Simulation summary

Crystal  System  Theory  Remark  Bond length Ti-H [Å]  Shortest bond length Ti-Si [Å]  Longest bond length Ti-Si [Å]
bare C54-phase TiSi2(001)  surface Ti atom (bonded to H and 8 Si; 0.1 Å below the adsorbate-free surface's top heavy atom) beside reacted AlHMe2 (split into C2H6Al (on Si and Ti) and H (on Si and Ti)), adsorption density 0.64 nm⁻²  r2SCAN+rVV10  the thin slab distorts; the surface is metastable, as it has a lower form; other products may be lower  1.92  2.50  2.82